First-principles data

[DFT-PBEsol] GaCuPd4As (P4/mmm, tetragonal), neutral point defect Pd_{Ga}, 28-atom cell: mean density of states in a window of roughly ±0.4 eV centred on EF = 0.352 states/eV per atom
[DFT-HSE06] Pt12Mg3Ge (P4/mmm, tetragonal), neutral point defect Ge_{Pt} (site 2 of 5), 32-atom cell: mean density of states in a window of roughly ±0.4 eV centred on EF = 0.481 states/eV per atom
[vdW-DF-cx] Ge2Si5C (P3m1, trigonal): mean density of states in a window of roughly ±0.4 eV centred on EF = 0.092 states/eV per atom
[DFT-PBEsol] InIrO4 (P21/c, monoclinic), point defect N_{O} (next to 2 In and 1 Ir), 1 in 16: mean density of states in a window of roughly ±0.4 eV centred on EF = 0.516 states/eV per atom
[DFT-HSE06] Rh3Ir2 (P-1, triclinic), neutral point defect V_{Ir} (next to 5 Ir and 7 Rh), 30-atom cell: mean density of states in a window of roughly ±0.4 eV centred on EF = 0.838 states/eV per atom
[r²SCAN+rVV10] CaSi3 (I4/mmm, tetragonal), point defect Ti_{Ca} (17-fold site), 1 in 16: mean density of states in a window of roughly ±0.4 eV centred on EF = 0.335 states/eV per atom
[DFT-HSE06] SnCu5As (P4/mmm, tetragonal), point defect P_{As}, 1 in 4: mean density of states in a window of roughly ±0.4 eV centred on EF = 0.206 states/eV per atom
[DFT-r2SCAN] Cu2AgO4 (C2/c, monoclinic), point defect Cd_{Cu}, 1 in 8: mean density of states in a window of roughly ±0.4 eV centred on EF = 0.355 states/eV per atom
[DFT-PBEsol] BiYLa (I4/mmm, tetragonal): mean density of states in a window of roughly ±0.4 eV centred on EF = 0.980 states/eV per atom
[DFT-r2SCAN] Al2TaHf3C2 (P3m1, trigonal): mean density of states in a window of roughly ±0.4 eV centred on EF = 0.308 states/eV per atom
[r²SCAN+SOC] Pt7Cu5 (P4mm): mean density of states in a window of roughly ±0.4 eV centred on EF = 0.909 states/eV per atom
[DFT-PBEsol] ScYAsSe (R3m, rhombohedral), neutral point defect V_{Y}, 52-atom cell: mean density of states in a window of roughly ±0.4 eV centred on EF = 0.406 states/eV per atom